## β-Si<sub>3</sub>N<sub>4</sub> [No. 176], phosphorus–oxygen defect pair (P<sub>Si</sub>–O<sub>N</sub>), charge +1, spin 1/2, on the N site with 3 Si at a mean 1.73 Å, about Cs symmetry, nucleus: N with 1 P at 1.66 Å and 2 Si at 1.78 to 1.79 Å, 1.66 Å from the atom with the most spin, mean of 2 alike
DFT-HSE06 results
remark: this charge is never the stable one
site-projected net spin of p character (PAW sphere): 0.065 electrons

## baddeleyite-type HfO<sub>2</sub>, nitrogen–aluminum defect pair (N<sub>O</sub>–Al<sub>Hf</sub>), charge -1, spin 1/2, on the O site with 3 Hf at a mean 2.08 Å, about C1 symmetry, nucleus: O with 3 Hf at 2.04 to 2.14 Å, 2.81 Å from the atom with the most spin
DFT-HSE06 results
remark: this charge is never the stable one
site-projected net spin of p character (PAW sphere): 0.024 electrons

## quartz (SiO<sub>2</sub>) [No. 154], oxygen–oxygen defect pair (O<sub>i</sub>–O<sub>i</sub>), charge 0, spin 1, about C1 symmetry, nucleus: O with 1 O at 1.20 Å, part of the defect and with the most spin
DFT-HSE06 results
site-projected net spin of p character (PAW sphere): 0.830 electrons

## α-Al2O3 [R-3c], Mg on Al's site next to interstitial H, charge +1, spin 1/2, about C1 symmetry, nucleus: O with 3 Al at 1.80 to 1.84 Å, 2.67 Å from the atom with the most spin
DFT-HSE06 results
remark: this charge is never the stable one
site-projected net spin of p character (PAW sphere): 0.025 electrons

## wurtzite GaN [P63mc], N on Ga's site, charge +1, spin 1/2, about C3v symmetry, nucleus: N with 1 N at 1.45 Å and 3 Ga at 2.04 to 2.14 Å, 1.45 Å from the atom with the most spin, mean of 3 alike
DFT-HSE06 results
site-projected net spin of p character (PAW sphere): 0.023 electrons

## wurtzite AlN [No. 186], nitrogen monovacancy (V<sub>N</sub>), charge 0, spin 1/2, about Cs symmetry, nucleus: N with 4 Al at 1.88 to 1.90 Å, 3.59 Å from the atom with the most spin, mean of 2 alike
DFT-HSE06 results
site-projected net spin of p character (PAW sphere): 0.013 electrons

## sinoite (Si<sub>2</sub>N<sub>2</sub>O), silicon–oxygen divacancy (V<sub>Si</sub>–V<sub>O</sub>), charge -3, spin 1/2, about C1 symmetry, nucleus: N with 2 Si at 1.61 to 1.62 Å, 3.77 Å from the atom with the most spin
DFT-HSE06 results
site-projected net spin of p character (PAW sphere): 0.005 electrons

## tetragonal SrTiO3 [I4/mcm], Al on Ti's site, charge +1, spin 1, about C1 symmetry, nucleus: O with 2 Ti at 1.90 to 2.04 Å and 2 Sr at 2.67 to 2.72 Å, 2.72 Å from the atom with the most spin, mean of 2 alike
DFT-HSE06 results
remark: some of the distortion may be the host's own
site-projected net spin of p character (PAW sphere): 0.049 electrons

## HfSiO<sub>4</sub> [No. 141], germanium on the hafnium site (Ge<sub>Hf</sub>), charge -1, spin 1/2, about C2v symmetry, nucleus: O with 1 Si at 1.62 Å, 1 Ge at 2.17 Å and 1 Hf at 2.18 Å, 2.17 Å from the atom with the most spin, mean of 2 alike
DFT-HSE06 results
remark: this charge is never the stable one
site-projected net spin of p character (PAW sphere): 0.062 electrons

## ordered Hf<sub>0.5</sub>Zr<sub>0.5</sub>O<sub>2</sub> [No. 7], zirconium–oxygen divacancy (V<sub>Zr</sub>–V<sub>O</sub>), polar orthorhombic phase, Hf and Zr in alternate (001) planes, charge -3, spin 1/2, on the O site with 1 Hf and 2 Zr at a mean 2.11 Å, about C1 symmetry, nucleus: O with 2 Hf at 2.13 to 2.22 Å and 2 Zr at 2.13 to 2.33 Å, 2.13 Å from the atom with the most spin
DFT-HSE06 results
site-projected net spin of p character (PAW sphere): 0.019 electrons

## rutile GeO2 [P42/mnm], vacancy of Ge, charge -1, spin 1/2, about Cs symmetry, nucleus: O with 1 O at 1.33 Å and 2 Ge at 1.93 to 2.03 Å, 1.33 Å from the atom with the most spin
DFT-HSE06 results
remark: the state is in doubt
site-projected net spin of p character (PAW sphere): 0.119 electrons

## B4 ZnO, nitrogen–copper defect pair (N<sub>O</sub>–Cu<sub>Zn</sub>), charge +2, spin 1, about Cs symmetry, nucleus: N with 1 O at 1.36 Å, 1 Cu at 1.87 Å and 1 Zn at 2.13 Å, part of the defect and with the most spin
DFT-HSE06 results
site-projected net spin of p character (PAW sphere): 0.706 electrons

## beta-Ga<sub>2</sub>O<sub>3</sub> [No. 12], gallium monovacancy (V<sub>Ga</sub>), charge +1, spin 1, on the Ga site with 4 O at a mean 1.84 Å, about C1 symmetry, nucleus: O with 2 Ga at 1.97 to 1.99 Å, with the most spin
DFT-HSE06 results
remark: a lower, rearranged state exists; the state is in doubt
site-projected net spin of p character (PAW sphere): 0.737 electrons

## indium gallium zinc oxide InGaZnO<sub>4</sub> [No. 10], vacancy–aluminum defect pair (V<sub>Ga</sub>–Al<sub>Ga</sub>), Ga and Zn ordered in rows, charge -2, spin 1/2, about Cs symmetry, nucleus: O with 1 Al at 1.81 Å and 2 Zn at 1.90 Å, 2.57 Å from the atom with the most spin
DFT-HSE06 results
site-projected net spin of p character (PAW sphere): 0.126 electrons

## monoclinic ZrO2 [P21/c], Ti on Zr's site, charge +1, spin 1/2, about C1 symmetry, nucleus: O with 3 Zr at 2.03 to 2.21 Å, 2.78 Å from the atom with the most spin
DFT-HSE06 results
remark: a lower, rearranged state exists
site-projected net spin of p character (PAW sphere): 0.033 electrons